1. intermediate in the aqueous cleavage of the Si-N bond of Si(NH2)3-NH2 (a cluster model of silicon nitride) by NH2OH (by its O), 3 further explicit waters, etchant at 1 mol/L, associative path; at this point: adduct: ωB97M-V/SMD//B3LYP-D4 Wiberg bond order (WBO) of the silicon–nitrogen bond to the leaving group 0.36, IAO net charge q(Si) of the central atom 1.72 e, charge of the departing N atom in the intrinsic atomic orbital basis -0.77 e, WBI of the newly formed Si–O bond 0.56
2. melt-quenched amorphous InGaZnO₄ (quench rate 270 K/ps), Zn atom (bonded to 4 O at 1.92 to 1.97 Å), pristine structure from quench run 2: HSE06 on r2SCAN geometries (remark: such values missed their lab check; a learned potential made the glass; the sign means little, as η is near 1) zinc-67 quadrupolar coupling C_Q 14.9 MHz
3. orthorhombic nickel silicide Ni₂Si (Pnma), off-center H_Ni, Ni site, Wyckoff 4c, nearest neighbor Si, dNN = 2.29 Å: r2SCAN Ω_rel (supercell size: 192 sites) -1.9 Å³, distance from the point-defect atom to the closest nickel atom 1.60 angstrom, H defect-atom offset from the site center, Δr 1.25 angstrom, Bader net charge of the hydrogen atom forming the defect -0.29 e
4. bare Ru(101̄0) surface, aniline adsorbed, 10 Pa gas pressure, 0.92 nm² cell: transition-state theory on rev-vdW-DF2//r2SCAN+rVV10 (remark: this method missed its lab check on desorption; its electronic state is in doubt; r2SCAN+rVV10's magnetism here may be an artefact) log10(equilibrium coverage) of the molecularly adsorbed species at 250 °C, as a fraction of sites and with reactions neglected 0.0
5. polar o-phase (Pca21) ZrO₂ (111) film with 5 layers of metal ions and vacuum on both sides, polarization axis c, -1.5% applied biaxial strain, 1 OH⁻ bound to the positively poled surface and as many H⁺ to the negatively poled one per 44 Å² cell: PBEsol on r2SCAN+rVV10 geometries (remark: not checked against measurements; sensitive to the arrangement of H) ΔE_vac (P+ surface minus P− surface) 0.21 eV
6. one added water molecule (whole or as two hydroxyls) in amorphous In-Ga-Zn oxide (In:Ga:Zn = 1:2:1), at a site beside a void where it rests at charge 0 as two hydroxyls, with O bonded to In at 2.12 Å, In at 2.13 Å, and O bonded to Ga at 1.92 Å, Ga at 1.99 Å: r2SCAN (remark: a learned potential made the glass; not checked against measurements, and a related check on crystals missed; one site in one model; includes a lasting rearrangement of the glass) E_2OH − E_molecule -0.47 eV
7. alpha-GaN, Mg(Ga), q = -1, defect density 1×10²⁰ cm⁻³, without phonon-carrier scattering, orientational average: PBEsol (partly with r2SCAN force constants) + T-matrix and Boltzmann transport (remark: the same calculation in r2SCAN missed its lab check on dopants that give free carriers; the defect's scattering is probably a little low) phonon thermal conductivity at 300 K with defect-induced force-constant changes but no mass difference 179 W/(m·K)
8. LaPt2Si2 (P4/nmm), r2SCAN structure: PBEsol + Boltzmann transport with a constant relaxation time (remark: the same calculation in r2SCAN missed its lab check on Hall coefficients for a constant mean free path; the mean Hall coefficient's sign depends on the scattering that is assumed; so anisotropic that a polycrystal's value can lie far from the mean) ordinary Hall coefficient for B ∥ a and ωcτ ≪ 1 at 295 K (RH < 0 for electrons) 0.436 ×10⁻¹⁰ m³/C, low-field ordinary Hall coefficient RH at 295 K for B ∥ c -0.438 ×10⁻¹⁰ m³/C, direction-averaged ordinary low-field Hall coefficient RH at 295 K (negative for electrons) 0.145 ×10⁻¹⁰ m³/C